DFT results

crystal, space group, system, functional, remark, result
"SiCl2CH2CHCH2* ⟶ SiClCH2CHCH2* + Cl* at the Si-terminated (011) facet of RhSi (MnP structure type, lattice constants b < a < c)", -, -, harmonic transition-state theory on optB88-vdW//rev-vdW-DF2, "the same calculation in rev-vdW-DF2 missed its lab check on barriers; no saddle, as the path falls straight to the products", "log10 of the rate constant of the forward reaction in s⁻¹ at 200 °C 12.6; log10 of the rate constant of the forward reaction in s⁻¹ at 300 °C 12.7; log10 of the rate constant of the forward reaction in s⁻¹ at 400 °C 12.7; log10 of the reverse rate constant in s⁻¹ at 300 °C, per site at unit coverages 8.4"
"hydroxylated β-Ga2O3(010) surface (5.8 terminal OH nm⁻², 5.8 bridging OH nm⁻²)", -, "reaction O-H* + ZrCl4 → O-ZrCl3* + HCl (first ligand exchange), surface cell area 1.37 nm²", r2SCAN+rVV10, other bonds change too, Bader charge on the reacting O atom in the transition state -1.26 e; Bader charge on the reacting H atom in the transition state 0.43 e; Bader charge on the reacting Zr atom in the transition state 2.55 e; Bader charge on the reacting Cl atom in the transition state -0.48 e
Co at a Cu site of the [001] Σ5 (310) symmetric tilt grain boundary in θ-CuAl2, -, one solute per 0.91 nm² of boundary area, RPBE, not checked against measurements, impurity segregation energy at the most favourable site with respect to a substitutional lattice site in bulk CuAl2 (negative = exothermic) -0.10 eV
reaction Si3H8* + Br* → SiH3SiH2SiH2* + HBr* on Si-terminated ZrSi2(021) (axes c < a < b), -, -, r2SCAN+rVV10//rev-vdW-DF2, not checked against measurements; a pose with a barely broken bond is lower, reaction energy with each species adsorbed separately 0.63 eV
substrate-free film of 6 cation layers cut parallel to (0001) from a wurtzite-type AlN crystal (P63mc), -, bare surfaces, r2SCAN+rVV10, "not checked against measurements; unsure, as the film's gap is nearly or fully closed in r2SCAN+rVV10; includes the effect of the field from its faces' net charge; it may have no barrier to the lower form; only metastable", slab energy in excess of the bulk crystal divided by the total area of both surfaces 4.002 J m⁻²; total energy with respect to the bulk wurtzite structure (space group P63mc) 693.8 meV per cation; ΔE above the lowest-energy configuration found for the same film 120 meV per cation
RbHg2, Imma, "r2SCAN-relaxed structure, a < b < c", HSE06, -, vF (Fermi-surface average) 6.79 ×10⁵ m/s
amorphous SiOCN with 11% H (modelled as Si40O40N18C10H14), -, "reaction Si-N + HCl → Si-Cl + H-N of one molecule with one Si-N bond, at one 1.72 Å bond picked as typical, with the attacked Si bonded to 2 O and 2 N, and the leaving N to 3 Si at angles of 122° and 127° to the bond", transition-state theory on r2SCAN+rVV10, not checked against measurements; the glass is a bond-switching model; the attacked bond doesn't fully break; no tunnelling or back reaction, "log10 of the pre-exponential factor in s⁻¹ at 900 °C, including the zero-point contribution 13.0"
gas-phase reaction RhH(PF3)4 → Rh(PF3)4 + H, -, -, r2SCAN-D4//PBE0-D3(BJ), not checked against measurements, reaction enthalpy for bond cleavage at 298 K 309.1 kJ mol⁻¹
clean Si(100)-p(2×2) with buckled dimers, -, "C atom (in C5H7O; bonded to 2 C, and to Si of the surface) of reacted acetylacetone (enol) (split into C5H7O (on Si) and OH (on Si)), adsorption density 0.85 nm⁻²", r2SCAN ΔSCF on r2SCAN+rVV10 geometries, not checked against measurements; other products may be lower, "initial-state part of the C 1s shift (relative to C bonded to O and 2 C in gaseous Hacac, 1.31, 1.38 and 1.49 Å from its heavy neighbours) -0.07 eV"
C substituting for Si close to the interface of SiO2 with the polar 4H-SiC surfaces, -, "SiO2/4H-SiC(0001) (Si face) interface 1, site in the 4H-SiC 5.8 Å from the interface, 4 C neighbours", HSE06, one site in one model; shallow levels aren't counted, stable charge state q for all Fermi levels in the 4H-SiC gap 0.00 e
alpha-Al2O3, R-3c, "F on O's site next to a vacancy of Al, charge -1, spin 1/2, about C1 symmetry, nucleus: O with 4 Al at 1.86 to 2.08 Å, 2.3 Å from the atom with the most spin", PBEsol on HSE06 geometries, -, "isotropic part of the ¹⁷O hyperfine tensor -21.5 MHz; oxygen-17 anisotropic hyperfine constant b, defined by A∥ = a + 2b -21.0 MHz; CQ(¹⁷O) 3.03 MHz; spin density integrated over the atom's Voronoi cell 0.128 electrons"
B2 MgAg, Pm-3m, -, r2SCAN, not checked against measurements, spin-summed Fermi surface area 33.1 Å⁻²; vF (Fermi-surface average) 14.0 ×10⁵ m/s; density of states at the Fermi level 0.271 states/(eV atom)
clean TiO2 anatase (101), -, "ordered monolayer of the thiol C11H24S (R-SH → RS* + H*, R = undecyl, H* on a surface anion), molecules packed at 5.17 per nm², 2 to a cell", optB88-vdW on rev-vdW-DF2 geometries, "not checked against measurements; protons moved, so the layer isn't quite the equation's product", "ΔE_rxn per molecule (vs uncoated surface + gas, negative if favourable) -2.05 eV"
aqueous-phase scission of the indium–oxygen bond in In(OH)2(H2O)-OIn(OH)2(H2O) (a molecular model for In2O3) by the HF2⁻ ion, -, "3 added explicit waters, c(etchant) = 1 mol/L, via initial addition of the new group to the metal", ωB97M-V/C-PCM//B3LYP-D4, "this method missed its lab check; the change with temperature is unreliable; the metal has fewer neighbors than in many solids, so may react far more easily than its film; the metal may hold too few waters; ωB97M-V's barriers on metals are below measured ones; forms with a further bridge, which can be much lower, were left out", lg(k/s⁻¹) per bond from Eyring theory at 80 °C and c(etchant) = 1 mol/L 6.6
"Ta single atom on pristine 1T-phase TiS2 monolayer, free-standing", -, at the relaxed adatom position, r2SCAN+rVV10, the spin state depends on the k-mesh, "Hirshfeld spin population of Ta, N↑ − N↓ 0.47 Bohr magnetons; net spin magnetization 0 Bohr magnetons"
α-In2Se3 monolayer, -, "-1% equibiaxial strain, uniform 180° polarization switching, no cell relaxation", LDA, not checked against measurements, switching barrier 29.70 meV per 5-atom cell